Computed values

| formula | symmetry | case | method | remark | result |
|---|---|---|---|---|---|
| SiH2I* → SiH2* + I* on the Sc/Si-terminated ScSi(010) surface (lattice constants c < a < b) | - | - | RPBE//rev-vdW-DF2 | a bond is so stretched that an adsorbate may be little more than its pieces | ETS − EIS, with the adsorbed reactant as initial state 0.12 eV |
| fluorinated α-Al2O3(0001) with 10.2 F/nm² | - | reaction Al(NH2)3* → Al vacancy + Al(NH2)3(g) at a top Al atom (originally bonded to 3 F and 3 O), in a rebuilt form of the surface, 1.37 nm² cell | RPBE//r2SCAN+rVV10 | not checked against measurements; the surface has many rebuilt forms, and lower ones may exist | energy to desorb the etch product 4.38 eV |
| the aqueous cleavage of the Ge-Ge bond of Ge(OH)3-GeH3 (a cluster model of germanium) by HF2⁻ with NH4⁺ | - | 3 further explicit waters, etchant at 1 mol/L, its parts already together, associative path | LC-ωPBE-D3(BJ)/SMD//B3LYP-D4 | this method missed its lab check; the change with temperature is unreliable; ωB97M-V's barriers for Ge and SiGe are far above those from measured etch rates | decadic logarithm of the Eyring–Polanyi rate per bond in s⁻¹ at 80 °C with the pre-formed etchant complex at 1 mol dm⁻³ -12.8 |
| bulk solid phase of NiF2 | P42/mnm | etch reaction NiF2(s) + HNMe2(g) → NiF(NMe2)(g) + HF(g) | rev-vdW-DF2//r2SCAN+rVV10 | only r2SCAN+rVV10 has a lab check's verdict | total reaction energy per atom removed 2.44 eV |